DFT results

Within HSE06 ΔSCF on r2SCAN+rVV10 geometries, a C atom (bonded to 3 H and N; C-N 1.45 Å; one of 9 alike) of intact adsorbed Ta(NMe2)5 on surface-fluorinated (1̄11)-oriented monoclinic HfO₂ (fluorine areal density 18.3 nm⁻²) (at a coverage of 0.76/nm²) (remark: its lab check passed, but had no case like this; the surface is metastable, as it has a lower form; a bond of the surface opens) is found to have a C 1s core-level binding energy (CLBE, from the surface's pre-adsorption vacuum level, aligned to one measured peak) of 293.65 eV.

Within r2SCAN ΔSCF on r2SCAN+rVV10 geometries, a C atom (in C2H6NSb; bonded to 3 H and N; one of 2 alike) of the adsorbed product of the step O-H* + O-Sb(NMe2)2* → (O)2Sb(NMe2)* + HNMe2 (earlier: Sb(NMe2)3 binds at O-H and loses NMe2 as HNMe2) on a-SiO₂ functionalized with OH at 4.1 groups/nm² (at a coverage of 0.69/nm²) (remark: its lab check passed, but had no case like this; one small patch, and a learned potential made the glass; the surface is metastable, as it has a lower form; the product may have lower forms; less sure, as electrons probably drifted into a level that the hole pulls down) is found to have a C 1s core-level binding energy (CLBE, from the surface's pre-adsorption vacuum level, aligned to one measured peak) of 291.12 eV.